Computed values

Calculations on a surface W atom (bonded to 10 W, and to C and Cu of the adsorbate; level with the adsorbate-free surface's top heavy atom) beside the adsorbed product of the step Cu(acac)2 → Cu(acac)* + acac* on pristine tungsten (110) substrate (coverage = 0.88/nm2) with RPBE ΔSCF on r²SCAN+rVV10 geometries (remark: its lab check passed, but had no case like this; the product may have lower forms) yield a core-level W 4f7/2 binding energy (from the Fermi level, calibrated to one measured line) of 31.20 eV and a core-level W 4f7/2 binding-energy shift (relative to the substrate's own line) of -0.19 eV.